Simulation summary

## AlPd$_{2}$Sc$_{4}$ (R$\bar{3}$m), (0001) slab, 7.3 Å thick film
rev-vdW-DF2 results
density of states within about 0.2 eV of the Fermi level: 0.860 states/eV per atom

## Si$_{2}$CGe (Pmc2$_{1}$), neutral vacancy on the Si sublattice (V$_{Si}$) (site 4 of 4), vs. pure elements, 32 atoms/cell
HSE06 results
remark: doubtful: it includes the strain energy of another functional's geometry
formation energy: 2.32 eV

## Ga$_{3}$Ag$_{3}$Ca (P2$_{1}$/m), (001) slab, 8.9 Å thick film
HSE06 results
calculated band gap: 0.00 eV

## LaCsSTe (R3m), (11$\bar{2}$0) slab, 6.7 Å thick film
r2SCAN results
calculated band gap: 1.82 eV

## Sn$_{7}$Cu$_{4}$Ni$_{2}$Sb (Pm)
PET-OMat-S (machine-learned potential) results
elastic Debye temperature: 225.3 K

## thulium trihydride (TmH$_{3}$) (P6$_{3}$/mmc), (0001) slab, 12.8 Å thick film
r2SCAN results
remark: doubtful: the cell isn't fully relaxed
density of states within about 0.2 eV of the Fermi level: 1.178 states/eV per atom
spin polarisation near the Fermi level: -97.52 %
largest spin moment on one atom: 1.872 μB

## silicon dioxide (SiO$_{2}$) (C2/c), Cu atom occupying a Si lattice site (Cu$_{Si}$) (site 1 of 2), 1-in-12 replacement
PBEsol results
net spin moment of the cell: 3 μB
largest spin moment on one atom: 1.053 μB

## orthorhombic CsO4I (Pnma), (001) surface, 14.4 Å film
PET-OMat-S (machine-learned potential) results
surface energy: 0.08 J/m2

## SrAu₂ZnSn (I-4m2, #119), aluminum-on-zinc substitution (Al_Zn), 1 in 5
r2SCAN results
density of states within about 0.4 eV of the Fermi level: 0.422 states/eV per atom

## Sr3ScCrO6 (R-3c), Ba substituting for Sr, 8.33% Ba
HSE06 results
remark: not the ground state
lattice constant a: 9.734 Å
lattice constant c: 10.92 Å
mean distance from the doped site to its 8 nearest neighbours: 2.700 Å
change in volume per atom: 1.205 %

## Al$_{3}$InP$_{3}$As (Cm), (010) slab, 9.9 Å thick film
r2SCAN results
ionization potential: 5.76 eV

## Cu$_{4}$Sc$_{3}$Y (P4/mmm), Hf atom occupying a Sc lattice site (Hf$_{Sc}$) (site 1 of 3), 1-in-12 replacement
r2SCAN results
substitution energy: 0.38 eV

## Ir$_{3}$Ti$_{4}$ (P6$_{3}$/m), (10$\bar{1}$0) slab, 12.9 Å thick film
r2SCAN results
calculated band gap: 0.00 eV

## Sn$_{9}$La$_{2}$Mg (P4/mmm), As atom occupying a Sn lattice site (As$_{Sn}$) (site 3 of 4), 1-in-18 replacement
HSE06 results
remark: doubtful: it includes the strain energy of another functional's geometry
substitution energy: 0.00 eV

## Ir$_{3}$Ta (R$\bar{3}$m), (0001) slab, 11.1 Å thick film
r2SCAN results
work function: 5.44 eV

## Ga$_{2}$In$_{2}$S$_{3}$Te (Pm), Mg atom occupying an In lattice site (Mg$_{In}$) (6-fold site), 1-in-8 replacement
r2SCAN results
substitution energy: -0.22 eV

## CaMg2Cu2 (I4/mmm), (100) surface, 4.2 Å film
r²SCAN+D3(BJ)-ATM results
surface energy: 1.00 J/m2

## NiPd$_{2}$Ti$_{5}$Si$_{8}$ (Pm)
r2SCAN results
formation energy: -0.54 eV/atom

## AlIn$_{2}$As$_{3}$ (P2$_{1}$)
optB88-vdW results
calculated widest gap near the Fermi level: 0.226 eV
calculated gap between filled and empty levels: 0.226 eV

## Al$_{3}$IrNb$_{2}$, slab model of the (10$\bar{1}$0) surface, film thickness ~9 Å, plane indexed on the ordered lattice
HSE06 results
density of states within about 0.2 eV of the Fermi level: 0.354 states/eV per atom

## Ni2BiS (Pmma), sheet, 2 layers
rev-vdW-DF2 results
density of states within about 0.2 eV of the Fermi level: 0.585 states/eV per atom

## Zn$_{2}$Cd$_{3}$S$_{3}$Te$_{2}$ (I$\bar{4}$m2), (100) slab, 4.2 Å thick film
r2SCAN results
electron affinity: 3.46 eV

## CuCs$_{3}$F$_{6}$ (P$\bar{1}$), neutral vacancy on the Cs sublattice (V$_{Cs}$) (8-fold site), vs. pure elements, 30 atoms/cell
r2SCAN results
formation energy: 5.64 eV

## VMnRuCo (F-43m), Cu substituting for Mn, 1 in 8
PBEsol results
lattice constant a: 5.803 Å
mean distance from the doped site to its 8 nearest neighbours: 2.537 Å
change in volume per atom: -0.444 %